DFT results

We ran PBEsol on HSE06 geometries on the (S_{Si} + Bi_{Si}) complex in diamond cubic silicon (charge 0, spin 1/2, about Cs symmetry, nucleus: S with 3 Si at 2.30 to 2.33 Å, part of the defect, 2.33 Å from the atom with the most spin) (remark: probably depends on the cell's size; the isotropic part lacks core polarization) and found that its ³³S hfcc a_iso is 105 MHz and its uniaxial hyperfine constant (A∥ − a)/2 of sulfur-33 is 2.03 MHz.